DFT results

formula, space group, case, functional, remark, result, observed
PbGe2C, P-6m2, "(11-20) surface, 3.9 Å film", LDA, -, E_vac − E_F 4.47 eV, -
In2PO5, P-1, "As substituting for O (site 1 of 5), 1 in 20", PBE, -, total spin magnetic moment of the cell 1 Bohr magnetons; largest single-site spin moment (m_max) 0.248 Bohr magnetons, -
AgAl3, C2/m, "(100) slab, film 14.3 angstroms in thickness", PBE+D3(BJ), doubtful: it includes the strain energy of another functional's geometry, surface energy 1.06 J/m2, -
Mg2Si, Fm-3m, "(110) slab, film 6.7 angstroms in thickness", PBE, -, surface energy 0.87 J/m2, -
alpha-cristobalite SiO2, P41212, "(001) slab, film 10.3 angstroms in thickness", HSE06@PBE, -, EA 3.57 eV, SiO2 (amorphous): electron affinity = 0.9 eV (298 K)
Ga2InP3, P3m1, "Ge substitutional on Ga (site 1 of 2), sublattice concentration 1/8", SevenNet-0 (machine-learned potential), -, substitution energy E_sub 0.76 eV, -
BaLa2HfO6, -, "(001) film, about 9 Å thick (on the ordered crystal's own axes)", HSE06@PBE, -, theoretical smallest direct gap 4.386 eV, -
CoNi2Cu3, Pmmm, -, PBE, -, net spin moment 0.47 Bohr magnetons per atom, -
TaP, P-6m2, "(11-20) slab, film 6.6 angstroms in thickness", PET-OMat-S (machine-learned potential), -, surface energy 2.35 J/m2, -
La4CuPtO8, Cmmm, -, revTPSS, doubtful: it includes the strain energy of another functional's geometry, "energy of mixing ΔE_mix (reference states: La2CuO4 and La2PtO4, both in space group I4/mmm) -16.21 meV/atom", -
ordered MgGa0.5Al1.5O4, R-3m, "Ge substitutional on Al, sublattice concentration 1/6", r2SCAN, -, substitution energy E_sub 6.51 eV, -
TaVC2, R-3m, "(10-10) slab, film 4.4 angstroms in thickness", r2SCAN, -, DOS near E_F (about ±0.2 eV) 0.652 states/eV per atom, -
wurtzite AlP, P63mc, -, PBEsol+D3(BJ), doubtful: it includes the strain energy of another functional's geometry, heat of formation -0.50 eV/atom, "AlP (F-43m): formation enthalpy = -164.5 kJ/mol (298 K, relative to white phosphorus)"
HfZrTiN3, P3m1, "neutral Zr antisite on the Ti site, 24-atom host supercell", PBEsol, -, average outward movement of the atoms coordinating the defect site 0.055 Å; maximum host-atom displacement Δr_max 0.060 Å, -
cubic BaSnO3, -, "Au substitutional on Ba, 25% Au substitution", LAK, -, total spin magnetic moment of the cell 1 Bohr magnetons; largest single-site spin moment (m_max) 0.500 Bohr magnetons, -
WMoC, P3m1, "(11-20) surface, 7.6 Å film", PBEsol, -, DOS near E_F (about ±0.2 eV) 0.725 states/eV per atom, -